rev-vdW-DF2 gives surface decomposition of SiHN(CH3)2* to SiN(CH3)2* + H* on the Si termination of tetragonal-phase MoSi2(112) (remark: not checked against measurements; the surface itself rearranges) a ΔE of reaction with adsorbates at infinite separation of 0.06 eV. RPBE//rev-vdW-DF2 gives the surface step MoCl5* + Si* → MoCl4* + SiCl* on the (111) face of molybdenum (remark: this method puts whole depositions too far uphill) a ΔE of reaction with adsorbates at infinite separation of 0.35 eV. optB88-vdW//rev-vdW-DF2 gives C54-TiSi2(111), Si-terminated: cyclo[CH(SiCl2)CHCHCHCH]* → cyclo[CH(SiCl)CHCHCHCH]* + Cl* (remark: not checked against measurements) a ΔE of reaction with adsorbates at infinite separation of 0.17 eV. r²SCAN+rVV10 predicts that the reaction triazole → C2H2N3* + H* (by N-H scission; triazole = 1,2,4-triazole) on bare copper(111) (0.88 nm² cell) (remark: not checked against measurements) has a reaction energy from the separated reactants to the adsorbed products of -1.24 eV. HSE06-D3(BJ)//r²SCAN+rVV10 predicts that the reaction O-H* + MoO2Br2 → O-MoO2Br* + HBr at a full inhibitor layer of acetylacetone (enol) (bound by Hacac + OH* → C5H7O2* + H2O; 3.6 per nm²), less one molecule per cell, on amorphous Al2O3 with 7.2 OH/nm² (1.11 nm² cell) (remark: not checked against measurements; one patch of a glass that a learned potential made; the slab has a lower form) has a reaction energy from the separated reactants to the adsorbed products of -0.89 eV and an overall reaction energy, separated reactants to separated products of -0.83 eV. rev-vdW-DF2 predicts that the reaction HF* → F* + H* on Al-terminated γ-TiAl(110) (remark: not checked against measurements) has a ΔE of reaction with adsorbates at infinite separation of -1.77 eV. optB88-vdW//rev-vdW-DF2 predicts that the reaction AlH3(N(CH3)3)* → AlH2(N(CH3)3)* + H* on Al-terminated θ-CuAl2(001) (remark: this method puts whole depositions too far uphill) has a ΔE of reaction with adsorbates at infinite separation of 0.31 eV. optB88-vdW//rev-vdW-DF2 gives the reaction H2O* → OH* + H* on Si-terminated CoSi2(111) precovered with 16.1 Si per nm² (1.12 nm² cell) (remark: not checked against measurements) a ΔE of reaction with adsorbates at infinite separation of -1.34 eV. r²SCAN+rVV10//rev-vdW-DF2 gives H abstraction from adsorbed AlH2(N(CH3)3), giving AlH(N(CH3)3)* + H*, on Al/Sc-terminated Al3Sc(111) (remark: this method puts whole depositions too far uphill) a ΔE of reaction with adsorbates at infinite separation of -0.12 eV. r²SCAN+rVV10 gives the reaction Si-O + H2O → Si-OH + H-O of one molecule with one Si-O bond in amorphous MgSiO3 (at one 1.61 Å bond picked as typical, with the attacked Si bonded to 4 O, and the leaving O to 1 Si and 3 Mg at angles of 82°, 99° and 113° to the bond) (remark: this method missed its lab check on reaction energies; a learned potential made the glass; other bonds change too; the search is unsure in glasses with a metal; the attacked bond doesn't fully break) a ΔE_r with respect to the isolated gas molecule and the empty glass host (exothermic if < 0) of 0.91 eV. rev-vdW-DF2 predicts that SiH3SiH2(a) → SiH3(a) + SiH2(a) on the tungsten (110) surface (remark: not checked against measurements; an adsorbate has partly split) has a ΔE of reaction with adsorbates at infinite separation of -0.12 eV. RPBE//rev-vdW-DF2 gives the surface reaction Mo(NH2)Br2(ads) + H(ads) → Mo(NH2)Br(ads) + HBr(ads) on Mo/N-terminated β-Mo2N(001) (remark: this method puts whole depositions too far uphill; the program warned about an electronic state) a ΔE of reaction with adsorbates at infinite separation of 1.28 eV.